Mg6TiS8 [Fm-3m] | DFT-PBEsol | lowest optical phonon at the zone centre (negative if imaginary) 77.35 cm⁻¹
Y2HfCu6 [P6/mmm, #191] | PET-OMat-S (machine-learned potential) | lowest optical phonon at the zone centre (negative if imaginary) 67.87 cm⁻¹
CoNiCu3 [Imm2] | EAM (force field) | lowest optical phonon at the zone centre (negative if imaginary) 96.80 cm⁻¹
C7H8O2Te [P-1, #2], at 2 GPa | r²SCAN+D3(BJ) | lowest optical phonon at the zone centre (negative if imaginary) 39.97 cm⁻¹
Ba3GaAlSn2 [Imm2, #44] | DFT-HSE06 | lowest optical phonon at the zone centre (negative if imaginary) 45.96 cm⁻¹
AuZn5Ga4 [R-3m, #166] | DFT-PBEsol | lowest optical phonon at the zone centre (negative if imaginary) 30.44 cm⁻¹
Pb3Te2Br2 [C2/m, #12] | MACE-MPA-0 (machine-learned potential) | lowest optical phonon at the zone centre (negative if imaginary) 37.29 cm⁻¹
VCr2AlB4 [Pmmm, #47] | DFT-PBEsol | lowest optical phonon at the zone centre (negative if imaginary) 222.5 cm⁻¹
montroydite (HgO), +1.5% uniaxial deformation along [100], cell otherwise fixed | r²SCAN+D3(BJ) | lowest optical phonon at the zone centre (negative if imaginary) 38.19 cm⁻¹
Na2Ba2UO2S4 [P-1], +4.5% biaxial strain in the (001) plane, other dimensions held | DFT-PBEsol | lowest optical phonon at the zone centre (negative if imaginary) 71.45 cm⁻¹ | mean electronic relative permittivity 4.962 | long-wavelength refractive index (mean over directions) 2.228
ordered PbS0.2Se0.8 [C2/m, #12] | PET-MAD-S 1.6 (machine-learned potential) | lowest optical phonon at the zone centre (negative if imaginary) 34.98 cm⁻¹
RePt3 [P63/mmc, #194] | DFT-PBEsol | lowest optical phonon at the zone centre (negative if imaginary) 68.75 cm⁻¹